Interstitial vanadium diffusion in CoSi2 in Fm-3m was studied in r2SCAN (remark: not checked against measurements), where its 3D migration barrier equals 3.34 eV and its transition-state solution energy of V, highest saddle, vs. elemental bulk V equals 2.40 eV.
The reaction O-H* + AlMe3 → O-AlMe2* + CH4 (first ligand exchange) on α-quartz SiO2(0001) with 9.7 geminal silanol groups per nm² (1.44 nm² supercell) was studied in r2SCAN+rVV10, where its TS distance between the H and C atoms that become bonded equals 1.39 Å, its TS distance between the Al and O atoms that become bonded equals 2.87 Å, its d(O–H) at the TS (bond cleaved) equals 1.24 Å, its d(Al–C) at the TS (bond cleaved) equals 2.09 Å and its lower bound on the TS imaginary frequency equals 958 1/cm.
Within r2SCAN, tin on the aluminum sublattice at a threading mixed dislocation with b = 1/3⟨11-23⟩ in AlN in P6_3mc (1/3⟨11-23⟩ dislocation on (1-100), line parallel to [0001], energetically preferred core among those found, defect–defect distance along the line 10.0 Å) (remark: this method missed its lab check in Si; may not be converged with the cell's size) is found to have a binding energy to the dislocation (positive = attractive) for a mid-gap Fermi level, charge state -1 at the core and +1 in the bulk of 1.73 eV, a dislocation binding energy of the defect with charge +1, positive if attractive of 1.09 eV, a dislocation binding energy of the defect with charge 0, positive if attractive of 3.08 eV and a dislocation binding energy of the defect with charge -1, positive if attractive of 4.66 eV.
Substitutional gold on the hafnium site in ordered Hf0.5Zr0.5O2 in Pc (polar orthorhombic phase, Hf and Zr in alternate (001) planes, charge 0, spin 1/2, about C1 symmetry, nucleus: O with 2 Zr at 2.07 to 2.16 Å and 1 Hf at 2.12 Å, 4.45 Å from the atom with the most spin) was studied in DD-PBE0 on HSE06 geometries, where its ¹⁷O hyperfine coupling (Axx + Ayy + Azz)/3 equals -17.2 MHz, its anisotropic part b of the ¹⁷O hyperfine interaction (A∥ = a_iso + 2b) equals -7.72 MHz, its oxygen-17 quadrupole coupling constant (QCC) equals -1.62 MHz and its net spin within the atom's Voronoi cell equals 0.048 electrons.
Substitutional tungsten on the hafnium site in ferroelectric orthorhombic HfO2 (charge -3, spin 1/2, about C1 symmetry, nucleus: W with 5 O at 2.03 to 2.32 Å and 1 Hf at 2.92 Å, part of the defect and with the most spin) was studied in PBEsol on HSE06 geometries (remark: the electron may be partly the host's own), where its net spin within the atom's Voronoi cell equals 0.744 electrons.
SiH3N(CH3)2 + PH3 → PH2SiH3 + HN(CH3)2 (gas-phase protonolysis) was studied in PBE0-D3(BJ)//ωB97X-D3(BJ), where its reaction enthalpy ΔHr (298 K) equals 21.6 kJ/mol.
the reaction Al(C2H5)2(EtCp)* → Al(C2H5)(EtCp)* + C2H5* on Al-terminated Ni2Al3(10-11) was studied in RPBE//rev-vdW-DF2, where its energy of the activated complex relative to the reactant in the gas phase equals 0.35 eV.
Within HSE06, substitutional zinc in cubic diamond (C) (charge +1, spin 3/2, about Td symmetry, nucleus: Zn with 4 C at 1.82 Å, part of the defect, 1.82 Å from the atom with the most spin) is found to have a quadrupole coupling constant of ⁶⁷Zn of 0.00 MHz, a net spin within the atom's Voronoi cell of 0.337 electrons, a spin-up minus spin-down s occupation in the atom's PAW sphere of -0.024 electrons, a p-orbital spin population in the atom's PAW sphere of 0.376 electrons and a Nd↑ − Nd↓ in the atom's PAW sphere of 0.131 electrons.
Within LAK on r2SCAN geometries, an O atom (bonded to 3 Ga at 1.88 to 1.94 Å) in amorphous InGaZnO_x (In/Ga/Zn molar ratio 1/4/1) (defect-free, melt-quenched sample 6) (remark: such values missed their lab check; a learned potential made the glass) is found to have a ¹⁷O NMR quadrupolar coupling parameter C_Q of 4.43 MHz.
A complex of substitutional yttrium on the aluminum site and substitutional zirconium on the aluminum site in alpha-Al2O3 in R-3c (charge 0, spin 1/2, about C3 symmetry, nucleus: Zr with 6 O at 2.05 to 2.16 Å, part of the defect and with the most spin) was studied in DD-PBE0 on HSE06 geometries, where its net spin within the atom's Voronoi cell equals 0.618 electrons.
argon at the Σ13 (320)[001] symmetric tilt boundary of face-centered cubic Cu (solute on the Cu site 1.1 Å away from the interface plane, boundary area of 0.69 nm² per solute atom) was studied in r2SCAN (remark: this method missed its lab check), where its impurity segregation energy with respect to the substitutional position in bulk Cu (negative = attractive) equals -1.37 eV.
O3 on GaN(10-10) with NH2 on all top Ga sites and H on all top N sites, one per site (adsorbed without dissociation, 1.01/nm²) was studied in HSE06-D3//r2SCAN+rVV10 (remark: not checked against measurements; at best metastable, as a reacted form is lower in r2SCAN+rVV10), where its adsorption energy E_ads (negative = exothermic) equals -0.29 eV.
non-polar orthorhombic (Pbcn) HfO2 with Sr on 6.25% of the cation sites and Ta on 12.5% of the cation sites (stress-free, one quasi-random Hf26Ta4Sr2O64 cell) was studied in r2SCAN+rVV10, where its O effective coordination number equals 2.8 and its mean O bond length equals 2.070 Å.
The band of the antisymmetric C-H stretch of CH3 bonded to Si and W (2 modes per cell) at the reacting site after the step SiMe3(NMe2) → SiMe3* + NMe2* on adsorbate-free W(110) (1.1 nm² surface cell) was studied in rev-vdW-DF2 (remark: not checked against measurements; the product may have lower forms), where its infrared intensity I⊥ (per cell, field perpendicular to the surface plane) equals 0.0 km/mol.
Within harmonic transition-state theory on optB88-vdW//rev-vdW-DF2, the splitting of adsorbed H2 into 2 adsorbed hydrogen atoms on the ruthenium (10-15) surface bearing 2.4 acetylacetonate groups per square nanometer (1.69 nm² cell, acac: acetylacetonate) (remark: the same calculation in rev-vdW-DF2 missed its lab check on clean surfaces' barriers) is found to have a 300 °C reverse rate constant per site at unit coverages, log10(k/s⁻¹) of 8.0 and a log10 of the unblocked reaction probability per gas-surface encounter at 300 °C (no blocking by the layer) of 0.0.
Interstitial C in Zr in P63/mmc (most stable site, C next to 6 Zr, C taken from diamond) was studied in r2SCAN+rVV10 on rescaled r2SCAN geometries (remark: the same calculation in r2SCAN missed its lab check on heats of solution), where its energy of solution ΔE_sol (ZPE not included) equals -1.96 eV.
Within r2SCAN+rVV10, the reaction Ga(C2H5)3(g) → Ga(C2H5)2* + C2H5* (dissociative adsorption) at two bonded surface atoms (bare Ge and bare Ge) on otherwise H-covered Ge(110) (1.36 nm² cell) is found to have a TS distance between the Ga and Ge atoms that become bonded of 2.60 Å, a TS distance between the C and Ge atoms that become bonded of 2.49 Å, a d(Ga–C) at the TS (bond cleaved) of 2.22 Å and a lower bound on the TS imaginary frequency of 332 1/cm.
Within PBE0-D3(BJ)/SMD//B3LYP-D4 with 12 explicit outer waters, the aqueous reduction reaction [Ni(NH3)3(H2O)3]³⁺ + e⁻ ⟶ [Ni(NH3)3(H2O)3]²⁺ (remark: the method's mean absolute error on like measurements is 0.19 V) is found to have a standard reduction potential E° versus the standard hydrogen electrode of 2.10 V.
Within r2SCAN with half a core hole, an O atom (neighbours Ga at 1.81 Å (which has 4 O), Ga at 1.89 Å (5 O), Ga at 2.03 Å (5 O); 2.26 Å from the defect) at an O vacancy (charge +2; the missing O was bonded to 3 Ga; nearest metals Ga at 2.2 Å, Ga at 2.5 Å, Ga at 2.6 Å, Ga at 3.1 Å and Zn at 3.1 Å) in gallium zinc oxide (amorphous, 5 Ga per 1 Zn) (broadened by 1 eV, energy scale aligned to the experimental peak of ZnO) (remark: not checked against measurements; a learned potential made the glass) is found to have a maximum cross-section σ_max of the 1st of 3 O K-edge absorption peaks of 1.06 Mb, a peak absorption cross section at the oxygen K edge (2nd peak out of 3) of 0.92 Mb and an O K-edge NEXAFS cross section at the 3rd of 3 maxima of 0.51 Mb.
an O vacancy near the interface of amorphous La2O3 on amorphous HfO2 (5.8 Å into the amorphous La2O3 from interface 2, at a site bonded to 4 La, Fermi level at the VBM of amorphous La2O3, against O2 molecules) was studied in HISS (remark: one site in one model; includes a wider rearrangement of the stack; not converged with the cell's size; a lower structure may be missing; not checked against measurements), where its defect formation energy E_f for q = +2 equals -1.62 eV.
The recoil ejection of F from the surface of bare buckled-dimer Si(100)-p(2×2) + F (16.9 nm⁻²) (1.18 nm² slab at 0 K, outermost F launched along the outward normal, 1 bond to substrate Si) was studied in PBEsol on r2SCAN geometries (remark: the same calculation in r2SCAN missed its lab check on differences between elements' cohesive energies), where its frozen-geometry removal energy E_rem of neutral F equals 6.92 eV.
La on Zr's site next to a vacancy of O in ZrSiO4 in I41/amd (charge 0, spin 1/2, about Cs symmetry, nucleus: Si with 3 O at 1.61 to 1.62 Å, with the most spin) was studied in HSE06 (remark: this charge is never the stable one; the isotropic part lacks core polarization), where its isotropic ²⁹Si hyperfine parameter A_iso equals -524 MHz and its b(²⁹Si) (A∥ = a + 2b) equals -42.9 MHz.
Within RPBE//rev-vdW-DF2, the reaction CHCC* → CH* + C2* on Al/Cu-terminated η2-CuAl(001) (axes b < c < a) (remark: the surface itself rearranges; a much lower path may exist) is found to have a barrier height from the adsorbed reactant to the transition state of 2.11 eV.
anatase TiO2:Sb (I41/amd) with Sb_Ti on 3.12% of Ti sites, 9.1×10²⁰ cm⁻³ (neutral dopants arranged periodically, fixed undoped r2SCAN cell, without spin-orbit interaction) was studied in LAK on r2SCAN geometries (remark: not checked against measurements), where its carrier group velocity at the Fermi surface divided by that of the pristine host band, corrected for the array's zone folding equals 0.96, its unfolded-band spectral weight at kF equals 94 %, its Sb-projected weight of the band at EF equals 0.1 % and its band weight on replaced host atom (undoped, at FS) equals 3.0 %.
Within r2SCAN, the recoil ejection of H from the surface of (110) surface of molybdenum, initially bare, with 1.2 hydrogen atoms added per square nanometer (H recoil perpendicular to and away from the surface, outermost site, 3 H–Mo surface bonds, cell area 0.84 nm², 0 K) is found to have a ⟨d(H-Mo)⟩ to the surface before the kick of 2.01 Å, a q_Bader of the kicked H (before the kick) of -0.44 e and a mean Bader charge ⟨q_Mo⟩ of its bonding partners before the recoil of 0.08 e.
the gas-phase abstraction Ti(N(CH3)2)2Cl2 + CH3 → Ti(N(CH3)2)2Cl + CH3Cl was studied in transition-state theory with Eckart tunneling on ωB97M-V//ωB97X-D3(BJ) (remark: not checked against measurements), where its log10 of the high-pressure-limit rate constant (cm³ molecule⁻¹ s⁻¹) at 100 °C equals -25.4, its log10 of the high-pressure-limit rate constant (cm³ molecule⁻¹ s⁻¹) at 200 °C equals -22.9, its log10 of the high-pressure-limit rate constant (cm³ molecule⁻¹ s⁻¹) at 300 °C equals -21.3 and its log10 of the high-pressure-limit rate constant (cm³ molecule⁻¹ s⁻¹) at 400 °C equals -20.1.
Within r2SCAN+rVV10, the band of the N-H stretch of weakly hydrogen-bonded NH bonded to two Si (one mode per cell) at the reacting site after the step N-H* + N-HfCl3* → (N)2HfCl2* + HCl (earlier: HfCl4 binds at N-H and loses Cl as HCl) on β-Si3N4(0001) with 6.0 NH2 and 6.0 NH per nm² (1.5 nm² cell) (remark: such values missed their lab check in r2SCAN+rVV10; the product may have lower forms; rough for a hydrogen-bonded group) is found to have an anharmonic frequency (Morse estimate) of 3271 1/cm.
the 16-formula-unit anatase TiO2 cell containing 1 Sc_Ti and 1 Cl_O (min-energy config. found, stress = 0, SG Pm) was studied in r2SCAN+rVV10 (remark: not checked against measurements), where its mean titanium–ligand distance equals 1.944 Å, its minimum bond length around Ti equals 1.799 Å, its effective coordination number (ECoN) of Ti equals 5.7, its max. Ti displacement from ideal site equals 0.23 Å, its mean scandium–ligand distance equals 2.069 Å and its minimum bond length around Sc equals 2.002 Å.
An In atom (bonded to 5 O; to 6 O without the defect; 2.13 Å from the defect) at an O vacancy (charge +2; the missing O was bonded to 4 In; nearest metals In at 2.1 Å, In at 2.2 Å, In at 2.5 Å, In at 2.6 Å and Zn at 3.4 Å) in amorphous InGaZnO_x (In/Ga/Zn molar ratio 10/1/1) was studied in HSE06 on r2SCAN geometries (remark: such values missed their lab check, which had only other elements; a learned potential made the glass; the sign means little, as η is near 1), where its ¹¹⁵In NMR quadrupolar coupling parameter C_Q equals 169 MHz.
AlN (wurtzite), Zn content 8.33% and Hf content 8.33% of cation sites ((0001) film, in-plane biaxial strain -1%, a single quasi-random Al40Zn4Hf4N48 configuration, best (lowest) unconstrained path found for reversing P in 48 f.u.) was studied in HSE06 on r2SCAN+rVV10 geometries (remark: not checked against measurements), where its ferroelectric switching barrier equals 85.9 meV per formula unit.
Within r2SCAN+rVV10, La/Nb co-doped orthorhombic Pbcn HfO2 with 6.25% La and 6.25% Nb on the cation sites (-2% biaxial strain relative to the polar phase's (001) plane, lowest-energy orientation for this phase, one Hf28La2Nb2O64 SQS cell) (remark: not checked against measurements) is found to have a computed bandgap (counting any defect levels) of 3.90 eV.
Within ωB97M-V//ωB97X-D3(BJ), the entrance-channel complex of the gas-phase Al(C2H5)2Cl + Zn(C2H5)2 → Al(C2H5)3 + Zn(C2H5)Cl exchange reaction (multiplicity = 1) (remark: not checked against measurements) is found to have an enthalpy relative to the separated reactants at 298 K of -54.2 kJ/mol.